formula	case	method	remark	result
a 5-atom Al cluster on Ti(0001)	lowest heaped or upright form	PBEsol	the program warned about an electronic state; the slab's magnetism may be an artefact	shortest Al-Al distance within the cluster 2.57 Å; shortest distance to a surface Ti atom 2.51 Å; net Hirshfeld spin moment on the cluster 0.0 μB; adhesion energy against the free cluster frozen in this shape (positive if bound) 10.65 eV
cluster of 2 Al atoms on Pt(111)	most stable flat-lying geometry	r2SCAN+rVV10	the program warned about an electronic state	shortest Al-Al distance within the cluster 2.83 Å; shortest distance to a surface Pt atom 2.40 Å; net Bader charge on the cluster 2.96 e; net Hirshfeld spin moment on the cluster 0.0 μB; adhesion energy against the free cluster frozen in this shape (positive if bound) 8.82 eV
Al_4/θ-TaN(0001) with 1 ML NH occupying the next N sites	lowest in energy among the heaped or upright isomers	PBEsol	an idealized termination	shortest Al-Al distance within the cluster 2.64 Å; shortest distance to a surface N atom 1.91 Å; net Bader charge on the cluster 4.28 e; net Hirshfeld spin moment on the cluster 0.7 μB; adhesion energy against the free cluster frozen in this shape (positive if bound) 6.65 eV
a 3-atom Al cluster on monolayer 1T-PtSe2	lowest flat-lying form	r2SCAN+rVV10	the flat form isn't level	shortest Al-Al distance within the cluster 2.69 Å; shortest distance to a surface Se atom 2.53 Å; net Bader charge on the cluster 2.65 e; net Hirshfeld spin moment on the cluster 0.0 μB; adhesion energy against the free cluster frozen in this shape (positive if bound) 3.26 eV
cluster of 6 Al atoms on Ir(111)	lowest in energy among the heaped or upright isomers	r2SCAN+rVV10	-	shortest Al-Al distance within the cluster 2.55 Å; shortest distance to a surface Ir atom 2.42 Å; net Hirshfeld spin moment on the cluster 0.0 μB; adhesion energy against the free cluster frozen in this shape (positive if bound) 17.12 eV
aluminum cluster (n = 6) on a bare alpha-phase Al2O3(0001) substrate	lowest in energy among the heaped or upright isomers	r2SCAN+rVV10	-	shortest Al-Al distance within the cluster 2.48 Å; shortest distance to a surface O atom 1.89 Å; net Hirshfeld spin moment on the cluster 0.0 μB; adhesion energy against the free cluster frozen in this shape (positive if bound) 9.02 eV
Al_4/CH3–Si(111) (one CH3 on each top-layer Si atom)	most stable flat-lying geometry	r2SCAN+rVV10	-	shortest Al-Al distance within the cluster 2.54 Å; shortest distance to a surface H atom 3.34 Å; net Bader charge on the cluster 0.06 e; net Hirshfeld spin moment on the cluster 2.0 μB; adhesion energy against the free cluster frozen in this shape (positive if bound) 0.37 eV
Al_2 cluster on the bare buckled-dimer Ge(100) surface in its p(2×2) cell	most stable flat-lying geometry	r2SCAN+rVV10	may include a change of the surface itself	shortest Al-Al distance within the cluster 2.67 Å; shortest distance to a surface Ge atom 2.50 Å; net Bader charge on the cluster 2.15 e; net Hirshfeld spin moment on the cluster 0.0 μB; adhesion energy against the free cluster frozen in this shape (positive if bound) 5.64 eV
cluster of 4 Al atoms on Ta(110)	most stable flat-lying geometry	r2SCAN+rVV10	-	shortest Al-Al distance within the cluster 2.69 Å; shortest distance to a surface Ta atom 2.68 Å; net Bader charge on the cluster 0.10 e; net Hirshfeld spin moment on the cluster 0.0 μB; adhesion energy against the free cluster frozen in this shape (positive if bound) 10.85 eV